Simulation summary

TiNbSi₂As₂ (P4mm), vanadium on the Ti site, 1 in 4 by r2SCAN meta-GGA -> density of states within about 0.4 eV of the Fermi level 0.281 states/eV per atom
La₄Ir₃Cu (Pmm2), neutral antisite Cu on the Ir sublattice (Cu_Ir) (site 2 of 3), 32-atom cell by DFT (PBEsol) -> density of states within about 0.4 eV of the Fermi level 0.614 states/eV per atom
Ta₄Ir₅ (I4/mmm), Pd on the Ir site (Pd_Ir) (next to 6 Ir and 6 Ta), 1 in 15 by DFT (PBEsol) -> density of states within about 0.4 eV of the Fermi level 0.677 states/eV per atom
BaZn₃Ga (I4mm), neutral Zn interstitial (Znᵢ), 25-atom cell by DFT (PBEsol) -> density of states within about 0.4 eV of the Fermi level 0.441 states/eV per atom
Sr2YAg2 (P4/mbm), In substituting for Ag, 1 in 12 by optPBE-vdW -> density of states within about 0.4 eV of the Fermi level 0.947 states/eV per atom
Hf₂ZrNi₃Ga₃ (Amm2) by r2SCAN meta-GGA -> density of states within about 0.4 eV of the Fermi level 0.378 states/eV per atom, energy of mixing from HfNiGa and ZrNiGa in the P-62m structure 0.589 meV/atom
Sn₅Ge₈Si (Cm), neutral missing Ge atom (V_Ge) (site 1 of 8), 42-atom cell by r2SCAN meta-GGA -> density of states within about 0.4 eV of the Fermi level 0.166 states/eV per atom
Pd2NiAg3Sn2 (Pm) by vdW-DF-cx -> density of states within about 0.4 eV of the Fermi level 0.490 states/eV per atom
La₅Sn₃Cl (P6₃/mcm), Se on the Cl site (Se_Cl), 1 in 4 by DFT-LDA -> density of states within about 0.4 eV of the Fermi level 0.773 states/eV per atom
Sc₃HfAl₈ (Cm), neutral missing Sc atom (V_Sc) (next to 12 Al, 1 Hf and 3 Sc), 36-atom cell by r2SCAN+SOC -> density of states within about 0.4 eV of the Fermi level 0.466 states/eV per atom
LaNi₃Cu₂ (P6/mmm), neutral missing Cu atom (V_Cu), 36-atom cell by DFT (PBEsol) -> density of states within about 0.4 eV of the Fermi level 0.699 states/eV per atom
Mg₂AgGeTe₄ (I4̄2m), Sb on the Ge site (Sb_Ge), 1 in 5 by HSE06 hybrid DFT -> density of states within about 0.4 eV of the Fermi level 0.249 states/eV per atom